First-principles data

When an O atom (bonded to C, and to Ti of the surface) of intact adsorbed acetone on clean TiN(100) surface (coverage 0.86 per nm²) is calculated with r2SCAN+rVV10, the length of the O–C bond is 1.45 angstrom, the adsorbate–surface O–Ti bond length is 1.83 angstrom and the vertical offset Δz from the highest non-H atom of the pre-adsorption surface is 1.9 angstrom.
We ran r2SCAN+rVV10//rev-vdW-DF2 on the dissociation of adsorbed Mo(PF3)6 into adsorbed Mo(PF3)5 and PF3 on Si-terminated hexagonal MoSi2(10-11) (remark: this method puts whole depositions too far uphill) and found that its reaction energy E_rxn, non-interacting separate adsorbates is -0.80 eV.
When a nickel interstitial defect in zinc blende Ge0.5Si0.5 (No. 216) is calculated with r2SCAN with HSE06 band edges (remark: a lower state may be missing; a further charge may be stable), the only stable charge state is 0.00 e.
We ran HSE06 on r2SCAN geometries on an O atom (bonded to 4 In; 3.57 Å from the defect) at an O vacancy (charge +2; the missing O was bonded to 4 In; nearest metals In at 2.3 Å, In at 2.4 Å, In at 2.4 Å, In at 2.8 Å and In at 3.4 Å) in In-Ga-Zn oxide (amorphous, 10:1:1 metal atomic ratio) (remark: such values missed their lab check; a learned potential made the glass) and found that its ¹⁷O C_Q is 1.98 MHz.
We ran optB88-vdW//rev-vdW-DF2 on atomic boron adsorbed on molybdenum (110) with oxygen preadsorbed at 8.0 atoms/nm² (1.12 nm² cell) (remark: the same calculation in rev-vdW-DF2 missed its lab check on clean surfaces) and found that its E_form using BH3 gas and H2 gas as references is -0.45 eV and its ΔΔE_ads vs. clean surface (positive = weaker binding) is 0.39 eV.
When the reaction [C6H5S]* + HfCl4 → Cl* + [C6H5S]HfCl3 at a full inhibitor layer of benzenethiol (bound by PhSH + OH* → C6H5S* + H2O; 4.2 per nm²), less one molecule per cell, on amorphous HfO2 with 6.7×10¹⁴ OH/cm² (1.19 nm² cell) is calculated with HSE06-D3(BJ)//r2SCAN+rVV10 (remark: not checked against measurements; from a constrained structure, not a true saddle; one patch of a glass that a learned potential made; the products lie above the transition state), the ΔE_TS (vs. separated reactants) is -0.83 eV.
We ran RPBE on Mo at the (11-22)[1-100] symmetric tilt grain boundary in hcp Ru (one solute atom per 0.95 nm²) (remark: the same calculation in r2SCAN missed its lab check) and found that its minimum segregation energy over all sites, relative to a substitutional site in bulk Ru (negative if bound) is -0.14 eV.
We ran DLPNO-CCSD(T)/CBS//B3LYP-D4 plus ωB97M-V/SMD solvation with no outer waters on the conversion of [Ge(C2H3O2)(OH)3(H2O)] to [Ge(C2H3O2)(C2H4O2)(OH)3] in water with uptake of C2H4O2 and release of H2O (ligand, in any protonation state: acetate) (remark: not checked against measurements, and ωB97M-V/SMD's mean absolute error on binding constants is 8.1 log units) and found that its base-10 logarithm of the equilibrium constant at 25 °C is -0.6.
When Sn-doped t-HfO2 (P42/nmc, 12.5% Sn on cation sites) (stress-free, one quasi-random Hf28Sn4O64 cell) is calculated with r2SCAN+rVV10 (remark: the tetragonal cell is distorted, and is tetragonal only on average), the average Bader charge of Sn is 2.59 e, the average Bader charge of Hf is 2.74 e and the average Bader charge of O is -1.36 e.
We ran LAK on r2SCAN geometries on SiGe (F-43m) with P on 3.7% of the Ge sites (8.7×10²⁰ cm⁻³) (ordered alloy, periodic array of neutral dopants, at the undoped r2SCAN lattice, no spin-orbit coupling) (remark: not checked against measurements) and found that its band velocity at the Fermi surface normalized to the undoped band's (corrected for the dopant array's band folding) is 0.97, its band-unfolding weight on the Fermi surface is 92 %, its site-projected band weight on P (Fermi surface) is 6.4 % and its percentage contribution of the replaced atom to the undoped band at the Fermi level is 2.0 %.
When the etch step (*O)3SnF + HF(g) → (*O)2SnF2···*OH (HF adding across the Sn-O back bond; Sn in place of the reacting Si atom) on α-cristobalite SiO2(101) at a single-silanol coverage of 4.9 groups/nm² (1.63 nm² cell) is calculated with r2SCAN+rVV10, the length of the newly formed Sn–F bond in the product is 1.93 angstrom and the length of the newly formed O–H bond in the product is 0.97 angstrom.
When an OH adlayer on the Si-terminated IrSi(011) surface (axes b < a < c) (1.57 nm² cell) is calculated with RPBE//rev-vdW-DF2 (remark: not checked against measurements), the mean reaction energy per adsorbate for forming the adlayer from H2O(g) and H2(g), at 0.6 nm⁻² is -0.97 eV, the mean reaction energy per adsorbate for forming the adlayer from H2O(g) and H2(g), at 2.5 nm⁻² is -1.00 eV, the mean reaction energy per adsorbate for forming the adlayer from H2O(g) and H2(g), at 5.1 nm⁻² is -1.03 eV and the mean reaction energy per adsorbate for forming the adlayer from H2O(g) and H2(g), at 5.7 nm⁻² is -0.86 eV.
When interstitial germanium diffusion in ordered Hf0.5Zr0.5O2 (No. 7) (an ordered alloy, path: the lowest for long-range travel along one line, charge 0) is calculated with DFT-r2SCAN (remark: a rival form or path lies close; not checked against measurements), the lowest principal value of the elastic dipole difference, saddle point minus orientation-averaged ground state (positive = expansive) is -15.8 eV, the intermediate principal value of the saddle-point elastic dipole tensor relative to the orientation-averaged ground state (positive = expansive) is 7.0 eV and the largest principal value of the saddle-point elastic dipole tensor relative to the orientationally averaged ground-state dipole tensor (positive for lattice expansion) is 22.0 eV.
When w-AlN:Sc with Sc at 25% of cation sites ((0001) film at +3% biaxial strain, one quasi-random Al36Sc12N48 cell, single domain) is calculated with DFT-PBEsol (remark: not checked against measurements), the C11 is 285 GPa, the C12 is 126 GPa, the C13 is 126 GPa, the C33 is 146 GPa and the C44 is 119 GPa.
When one W atom on free-standing monolayer 1H-MoS2 with a vacancy of one Mo and all its six S neighbours is calculated with HSE06+rVV10 on r2SCAN+rVV10 geometries (remark: the same calculation in r2SCAN+rVV10 missed its lab check; includes a lasting relaxation of the sheet; the empty opening is metastable), the ΔE_TS for atom permeation, referenced to the gas-phase atom is -7.57 eV and the energy at the through-sheet saddle point with respect to an adatom on the defect-free sheet is -5.73 eV.
When P on Se's site in GeAsSe (Pnna) is calculated with DD-RSH-CAM (remark: this method missed its lab check on levels), the zero-phonon line (ZPL) for electron capture at q = 0 is 1.28 eV, the Franck–Condon relaxation energy on electron trapping by the 0 charge state is 0.20 eV, the average phonon energy for electron capture in charge state 0 is 26 meV, the S (Huang–Rhys, lower bound) for e⁻ capture at q = 0 is 7.4, the classical electron capture barrier for charge state 0 is 1.51 eV and the PL band maximum ħω_max for radiative capture of a CBM electron in charge state 0 is 1.09 eV.
We ran TASK on r2SCAN geometries on B-substituted SiGe (F-43m, 1.56% B occupancy on the Si site, 3.7×10²⁰ cm⁻³) (ordered alloy, periodic array of neutral dopants, at the undoped r2SCAN lattice, no spin-orbit coupling) (remark: not checked against measurements) and found that its rigid-band Fermi energy measured downward from the valence band edge of the dopant-free host at matched hole density is 0.213 eV and its g(E_F) of the undoped host in the rigid-band model at equal hole concentration is 2.7e+21 per eV per cm³.
When a titanium interstitial defect in Si-I (in the lowest form on its migration path) is calculated with DFT-r2SCAN (remark: this method missed its lab check), the defect relaxation volume for q = 0 is 5.5 Å^3.
We ran LC-ωPBE-D3(BJ)/SMD//B3LYP-D4 with no outer waters and a literature proton hydration energy on the aqueous deprotonation reaction [Ru(SO4)(H2O)5]⁺ → [Ru(SO4)(OH)(H2O)4] + H⁺ (ligand, in any protonation state: sulfate) (remark: the same calculation in ωB97M-V/SMD missed its lab check; the method's mean absolute error on like measurements is 4.1 log units) and found that its ionisation constant pKa at 25 °C is 1.4.
We ran harmonic transition-state theory on rev-vdW-DF2 on the reaction Ta(N(CH3)2)(NH3)* → Ta(NH3)* + N(CH3)2* on N-terminated ε-TaN(10-11) (remark: this method missed its lab check on barriers) and found that its log10(k_1/s⁻¹), forward step, T = 200 °C is 3.6, its log10(k_1/s⁻¹), forward step, T = 300 °C is 5.2, its log10(k_1/s⁻¹), forward step, T = 400 °C is 6.3 and its log10 k_b (s⁻¹ per site, unit coverages) at 300 °C is 5.9.
When layered hexagonal phase of GaN with an indium cation fraction of 4.17%, constrained to stay flat (stress-free, one quasi-random Ga46In2N48 cell) is calculated with DFT-r2SCAN (remark: not checked against measurements), the energy above the wurtzite phase is 488.4 meV per formula unit.
When a single Ca impurity in hydrogenated a-SiC with 42% H (charge 0, mean over cells) is calculated with r2SCAN+rVV10 on r2SCAN geometries (remark: not checked against measurements; the glass is a bond-switching model; a lower path may be missing), the barrier to diffuse 10 Å from its lowest-energy site is 2.70 eV.
When a Ga atom (bonded to 4 O; 3.18 Å from the defect) at interstitial H (charge +1; as a hydroxyl; nearest metals Ga at 2.4 Å, Zn at 2.4 Å, Zn at 2.6 Å, Ga at 3.2 Å and Zn at 3.4 Å) in In-Ga-Zn oxide (amorphous, 1:3:6 metal atomic ratio) is calculated with LAK on r2SCAN geometries (remark: such values missed their lab check; a learned potential made the glass), the gallium-71 quadrupolar coupling C_Q is 13.6 MHz.
When the ligand transfer F* + SiHCl(CH3)2 → H* + SiFCl(CH3)2, which hands H to the added Al atom (originally bonded to 5 F) on α-AlF3(01-12) decorated with a single added AlF3 unit (1.92 nm² cell) is calculated with r2SCAN+rVV10, the length of the newly formed H-Al bond in the product is 1.55 angstrom.